Calculated properties

HfNbF₆ (Fm3̄m); MACE-MPA-0 (machine-learned potential) (remark: without LO-TO splitting); highest zone-center phonon frequency 478 cm⁻¹
Ir5RhSi4 (C2/m), +3.6% biaxial strain in the (001) plane, other dimensions held; PET-OMat-S (machine-learned potential) (remark: without LO-TO splitting); highest zone-center phonon frequency 417 cm⁻¹
rhombohedral lanthanum aluminate; DFT (r2SCAN) (remark: without LO-TO splitting); highest zone-center phonon frequency 768 cm⁻¹
C₇Si (R3m); PET-OMat-S (machine-learned potential) (remark: without LO-TO splitting); highest zone-center phonon frequency 1260 cm⁻¹
LaRhSn₃ (I4mm); DFT (PBEsol) (remark: without LO-TO splitting); highest zone-center phonon frequency 236 cm⁻¹
SrAlF₆ (Fm3̄m), under biaxial strain of +3.6% in the (001) plane, other dimensions fixed; PET-MAD-S 1.6 (machine-learned potential) (remark: without LO-TO splitting); highest zone-center phonon frequency 589 cm⁻¹
Ga₂NAs (P3m1), under biaxial strain of +1.5% in the (112̄0) plane, other dimensions fixed; DFT (r2SCAN) (remark: without LO-TO splitting); highest zone-center phonon frequency 604 cm⁻¹
Rb4Li2BiSb (Amm2), +3% uniaxial strain along [001]; PET-OMat-S (machine-learned potential) (remark: without LO-TO splitting); highest zone-center phonon frequency 399 cm⁻¹
RbNaCdSe₂ (I4̄m2); DFT (PBEsol) (remark: without LO-TO splitting); highest zone-center phonon frequency 239 cm⁻¹
BSi₂As (I4̄2d), under biaxial strain of +1% in the (100) plane, other dimensions fixed; DFT (LDA) (remark: without LO-TO splitting); highest zone-center phonon frequency 735 cm⁻¹
ordered CdS₀.₇₅Te₀.₁₂₅Se₀.₁₂₅ (Pm); DFT (PBEsol) (remark: without LO-TO splitting); highest zone-center phonon frequency 288 cm⁻¹
RaAl₂Br₆ (R3); r²SCAN+D3(BJ) (remark: without LO-TO splitting); highest zone-center phonon frequency 457 cm⁻¹
VNi₅ (C2/m), uniaxial [001] strain of +1%; DFT (PBEsol) (remark: without LO-TO splitting); highest zone-center phonon frequency 284 cm⁻¹
ZrPt₂S₂Te₄ (P3m1), +2.25% (0001) biaxial strain; r²SCAN+rVV10 (remark: without LO-TO splitting); highest zone-center phonon frequency 285 cm⁻¹
Na₂AgCl₃ (Immm), under biaxial strain of +2% in the (001) plane, other dimensions fixed; PBE0 (remark: without LO-TO splitting); highest zone-center phonon frequency 159 cm⁻¹
Cd2MnS3 (P63mc), +2% biaxial strain in the (11-20) plane; PET-OMat-S (machine-learned potential) (remark: not the ground state; without LO-TO splitting); highest zone-center phonon frequency 299 cm⁻¹
BaLa₂Mn (R3m); DFT (PBEsol) (remark: without LO-TO splitting); highest zone-center phonon frequency 128 cm⁻¹
W₅Ag (Cmmm), +1% (001) biaxial strain; EAM (force field) (remark: without LO-TO splitting); highest zone-center phonon frequency 227 cm⁻¹
NaTbO₂ (I4₁/amd), +0.5% (001) biaxial strain; DFT (PBEsol) (remark: without LO-TO splitting); highest zone-center phonon frequency 394 cm⁻¹
AgCuF₆ (R3̄); hybrid DFT (HSE06) (remark: without LO-TO splitting); highest zone-center phonon frequency 553 cm⁻¹
GePTe₃ (R3̄); DFT (LDA) (remark: without LO-TO splitting); highest zone-center phonon frequency 295 cm⁻¹
GaAsS4 (I-4); PET-MAD-S 1.6+D3(BJ) (machine-learned potential) (remark: without LO-TO splitting); highest zone-center phonon frequency 409 cm⁻¹
ordered Hg₀.₂₅Mg₀.₇₅S₀.₅Te₀.₅ (R3m); DFT (PBEsol) (remark: without LO-TO splitting); highest zone-center phonon frequency 358 cm⁻¹
Ga2At3 (I41/amd); DFT (LDA) (remark: without LO-TO splitting); highest zone-center phonon frequency 128 cm⁻¹